Simulation summary

| crystal | system | method | remark | interaction energy ΔE_int at 1.5 Å [eV] |
|---|---|---|---|---|
| isolated neutral F–Ni diatomic system | state: lowest found, energy reference: free atoms | scalar-relativistic LDA | not checked against measurements | -5.046 |